First-principles data

Q: What does LDA give for cubic Ga$_{3}$CoMo$_{2}$ (No. 213)?
A: The cell volume per atom is 13.1 Å3/atom.

Q: What does r2SCAN give for orthorhombic Ir$_{4}$OsMnRe$_{2}$ (No. 51)?
A: The cell volume per atom is 14.1 Å3/atom.

Q: What does r²SCAN+rVV10 give for monoclinic Ge$_{4}$Se$_{7}$F$_{2}$ (No. 5)?
A: The incompressibility is 18 GPa.

Q: What does HSE06 give for orthorhombic GdLa$_{3}$O$_{4}$Cl$_{4}$ (No. 25)?
A: The calculated E$_{g}$^dir is 5.75 eV.

Q: What does r2SCAN give for rhombohedral Sn$_{9}$Ba$_{7}$O$_{24}$ (No. 160)?
A: The cell volume per atom is 14.1 Å3/atom.

Q: What does PET-MAD corrected by r²SCAN, by classical dynamics give for Ba11PbBi8W4O36 (P1) (element: O, temperature: 1200, vacancies: 2)?
A: The log₁₀ of the oxygen self-diffusion coefficient (or its upper limit) from molecular dynamics with a DFT-corrected interatomic potential at 1200 K with 2% of O sites vacant is -7.14 cm²/s and the log σ$_{ion}$ (or upper bound) for O at T = 1200 K and 2% O-site vacancy concentration is -1.76 log₁₀ of S/cm.

Task: estimate the HSE06 result for Ba3O2(O2) (I4/mmm).
Answer: calculated band-gap energy 2.72 eV

Task: estimate the r2SCAN result for the (140) surface plane of orthorhombic OsScHo$_{2}$B$_{8}$ (No. 26).
Answer: electron work function 3.89 eV

Task: estimate the r2SCAN result for rhombohedral MgSiB$_{2}$O$_{6}$ (No. 148).
Answer: ΔE$_{f}$ -2.78 eV per atom

Q: What does r2SCAN give for Cu2ReCl6 (C2/c)?
A: The largest local moment is 1.71 μB, the magnetic polarization J is 0.00 T and the energetic preference for ferromagnetism over the lowest-lying alternative ordering is -25 meV per magnetic atom.

Task: estimate the HSE06 result for Mg2HfSn3I14 (P1).
Answer: calculated E$_{g}$^dir 2.46 eV and crystallographic density D$_{x}$ 4.33 g cm⁻³

Q: What does r2SCAN give for beta-Li$_{3}$PO$_{4}$?
A: The incompressibility is 77 GPa.

Q: What does r²SCAN+U+rVV10 give for the (001) surface of La3CuO6 (P2/m)?
A: The E$_{surf}$ is 1.19 J m⁻².

Task: estimate the revTPSS result for monoclinic Nb$_{4}$Zr$_{2}$Sc$_{4}$GeC$_{8}$ (No. 10).
Answer: net spin moment 0.00 Bohr magnetons per atom

Q: What does the study of a defect in DD-RSH-CAM (with r²SCAN's lattice and size correction) give for H$_\text{i}$ in wurtzite-stannite ZnCu$_{2}$SiSe$_{4}$?
A: The donor level below the CBM (DD-RSH-CAM) is 1.24 eV, the defect acceptor level above the VBM (DD-RSH-CAM) is 1.14 eV, the depth of the deepest CTL from the closest band edge (DD-RSH-CAM functional) is 1.14 eV and the ΔE$_{form}$(H_i, q = +1, E$_{F}$ = E$_{VBM}$) from DD-RSH-CAM with a H$_{2}$(g) reservoir is 0.96 eV.

Task: estimate the r2SCAN result for tetragonal Ti$_{2}$Be$_{4}$Sr$_{9}$BaN$_{12}$ (No. 129).
Answer: ΔE$_{f}$ -1.15 eV per atom

Task: estimate the r²SCAN+rVV10 result for hexagonal VGe$_{2}$ (No. 180).
Answer: net spin moment 0.13 Bohr magnetons per atom

Task: estimate the r²SCAN+rVV10 result for monoclinic AlBiCa$_{2}$O$_{6}$ (No. 14).
Answer: ΔE$_{f}$ -2.58 eV per atom

Q: What does r2SCAN give for trigonal InNb$_{2}$Sc$_{3}$B$_{8}$Sb (No. 156)?
A: The ΔE$_{f}$ is -0.80 eV per atom.

Task: estimate the r2SCAN result for trigonal TiSc$_{3}$C$_{2}$ (No. 164).
Answer: ΔE$_{f}$ -0.58 eV per atom

Task: estimate the r2SCAN result for the (101) surface plane of orthorhombic TiIn$_{2}$O$_{5}$ (No. 62).
Answer: E$_{surf}$ 0.93 J m⁻²

Task: estimate the r2SCAN result for orthorhombic Al$_{2}$CuLiS$_{4}$ (No. 31).
Answer: G 30 GPa and Young's modulus 78 GPa

Task: estimate the PBEsol result for hexagonal Ta$_{2}$Ti$_{2}$HfC$_{4}$As (No. 194).
Answer: calculated band-gap energy 0.00 eV

Q: What does PET-MAD corrected by r²SCAN, by classical dynamics give for rhombohedral PbBaO$_{3}$ (No. 167) (element: O, temperature: 1200, vacancies: 2)?
A: The log₁₀ of the oxygen self-diffusion coefficient (or its upper limit) from molecular dynamics with a DFT-corrected interatomic potential at 1200 K with 2% of O sites vacant is -6.59 cm²/s, the log₁₀ O-ion conductivity (or upper bound) at 1200 K with 2% O vacancies from MD with a DFT-corrected potential is -1.24 S/cm and the Arrhenius activation energy of oxygen diffusivity with 2% of oxygen sites unoccupied from MD simulations using a DFT-corrected machine-learning potential is 0.57 eV.

Q: What does r2SCAN give for the (100) surface plane of orthorhombic CuGeB$_{6}$ (No. 64) (remark: may be polar)?
A: The E$_{surf}$ is 1.96 J m⁻².

Q: What does r²SCAN+U+rVV10 give for monoclinic CrCuO$_{4}$ (No. 15)?
A: The cell volume per atom is 11.8 Å3/atom.

Q: What does HSE06 give for orthorhombic ZrGd$_{2}$PbO$_{7}$ (No. 74)?
A: The calculated band-gap energy is 3.43 eV.

Q: What does r²SCAN+U give for a neutral O vacancy in KNiH9C2O10 (P-1) (O-rich)?
A: The formation energy is 3.38 eV.

Q: What does r2SCAN give for the (201) surface plane of orthorhombic LiZnGeO$_{5}$B (No. 55)?
A: The ionization energy is 6.56 eV.

Task: estimate the r2SCAN result for RbBa3Sr4Ir4Ta4O24 (P-43m) (remark: the magnetic order is undecided).
Answer: largest local moment 0.11 μB, magnetic polarization J 0.02 T, magnitude of the spin polarisation P at the Fermi energy 52 % and energetic preference for ferromagnetism over the lowest-lying alternative ordering 2 meV per magnetic atom

Task: estimate the r2SCAN result for Be6BN4 (P-3m1).
Answer: cell volume per atom 6.8 Å3/atom

Task: estimate the RPBE result for the (001) surface plane of tetragonal CuTe (No. 129) (slab: large).
Answer: adsorption energy of COOH calculated with the RPBE functional 0.81 eV